Compound & Functional & new Ti–O bond length in the first product [Å] & MBO(Ti–O) for the new bond in the first product & Hirshfeld charge of Ti in the first product [e] & new H–Br bond length in the second product [Å] & Mayer's bond order for the new hydrogen-bromine bond in the second-listed product \\
\hline
gas-phase formation of Ti(HCOO)Br$_3$ and HBr from TiBr$_4$ and HCOOH by protonolysis & ωB97X-D3(BJ) & 2.01 & 1.21 & 0.39 & 1.42 & 0.99 \\